DFT results

TlLa2CuO6 (P21/c) / r2SCAN / largest site-resolved magnetic moment 0.95 μ_B / spontaneous magnetization 0.00 T / energy of the lowest non-ferromagnetic order relative to the ferromagnetic state -39 meV per magnetic atom
Ba3Ni2OsO9 (R3m) / r²SCAN+U / largest site-resolved magnetic moment 1.68 μ_B / spontaneous magnetization 0.23 T / magnitude of the spin polarization at the Fermi level 100 % / energy of the lowest non-ferromagnetic order relative to the ferromagnetic state 5 meV per magnetic atom